HSE06 ΔSCF on r2SCAN geometries run on a-InGaZnO4 at a low density of 5.53 g/cm³, Zn atom (neighbours O at 1.89, 1.93, 1.94 and 2.19 Å; nearest metal Ga at 2.77 Å; 2.83 Å from the defect) at an O vacancy (charge +2; the missing O was bonded to 1 In, 2 Ga and 1 Zn; nearest metals Ga at 2.1 Å, Ga at 2.2 Å, In at 2.5 Å, Zn at 2.8 Å and Ga at 3.7 Å) (remark: not checked against measurements; a learned potential made the glass; without the cell's charged background, about 0.2 eV higher per unit of positive charge) finished: Zn 2p BE shift vs. mean Zn BE of the defect-free film = 0.65 eV